Computed values

formula & symmetry & case & theory & result \\
\hline
orthorhombic SnTi8O & C222_1 & (010) slab & DFT (r2SCAN) & surface formation energy 1.64 J m-2 \\
orthorhombic Ta16PdZn7O48 & Cmmm & - & r2SCANh & maximum local magnetic moment 1.32 Bohr magnetons; magnetization 0.03 T \\
monoclinic Sc12CsSi2Te12 & P2/m & - & r2SCAN+rVV10 & volume 28.2 A^3/atom \\
rhombohedral ScLaSrGeO6 & R3 & (10-14) slab & DFT (r2SCAN) & surface formation energy 1.28 J m-2 \\
LiMg6Ni & I4/mmm & - & DFT (r2SCAN) & rigidity modulus 32 GPa; tensile modulus 78 GPa \\
monoclinic AlGaCs2Te4 & C2 & - & HSEsol & calculated energy band gap 2.42 eV \\
orthorhombic Hf2Pb2SrS7 & Cmc2_1 & - & r2SCANh & total magnetic moment per atom 0.00 μB per atom \\
trigonal Mo2CuRbO8 & P-3 & (01-12) slab, on: anion & DFT (r2SCAN) & anion-site hydrogen adsorption energy ΔE_ads -1.84 eV \\